First-principles data

Compound, System, Theory, Remark, ²⁷Al isotropic hyperfine coupling constant [MHz], b(²⁷Al) = (A_∥ − A_iso)/2 [MHz]
wurtzite AlN, "S at the N position (S_{N}), charge 0, spin 1/2, about Cs symmetry, nucleus: Al with 3 N at 1.88 to 1.89 Å and 1 S at 2.31 Å, with the most spin", DD-PBE0 on HSE06 geometries, the isotropic part lacks core polarization, 225, 28.5